## Ir3PtNi4Si8 (Pm), neutral Ni vacancy (site 2 of 4), 32-atom cell, from the pure elements
r²SCAN results
E_f: 2.51 eV

## monoclinic Zn3Mo2O9 (P21/m, no. 11), substitutional germanium impurity at the molybdenum site (Ge_Mo) (site 2 of 2), 1 in every 4 substituted
sX-LDA results
theoretical largest spacing between adjacent energy levels near the Fermi level: 2.038 eV
theoretical ε(lowest unoccupied) − ε(highest occupied): 0.583 eV
M_tot per cell: 2 μ_B
largest single-site spin moment (m_max): 0.829 μ_B

## monoclinic Sn2Ge3 (Cm, no. 8)
AM05 results
D(E) averaged from about 0.4 eV below to about 0.4 eV above EF: 0.102 states/eV per atom

## (001) monoclinic AuSn4Sb surface (C2/c, no. 15), 8.8 Å slab
r²SCAN results
work function φ: 4.19 eV